Calculated properties

GeSi2 in #164, +1.5% biaxial strain in the (0001) plane by r2SCAN => lowest optical-branch frequency at the BZ center (negative for an imaginary mode) 76.45 cm^-1, average lattice thermal conductivity at room temperature 72.08 W m-1 K-1, basal-plane (⊥ c) lattice thermal conductivity at room temperature 78.89 W m-1 K-1, c-axis phonon thermal conductivity κph at room temperature 58.45 W m-1 K-1, average κL at room temperature (isotopically pure) 83.57 W m-1 K-1
Al5PSb4 in #82 by PBEsol => lowest optical-branch frequency at the BZ center (negative for an imaginary mode) 79.60 cm^-1, mean high-frequency relative permittivity 11.48, average lattice thermal conductivity at room temperature 24.40 W m-1 K-1, basal-plane (⊥ c) lattice thermal conductivity at room temperature 24.16 W m-1 K-1, c-axis phonon thermal conductivity κph at room temperature 24.88 W m-1 K-1, average κL at room temperature (isotopically pure) 24.74 W m-1 K-1